Calculated properties

Crystal & Symmetry & System & Theory & Result \\
\hline
Pd2Sn & Pnma & (010) surface, 4.3 Å film & PBEsol & surface energy γ 1.33 J/m^2 \\
Zn6BeS4Te3 & Cm, no. 8 & - & r2SCAN+D3(BJ) & calculated largest energy gap near the Fermi level 1.576 eV; calculated electronic gap between occupied and empty levels 1.576 eV \\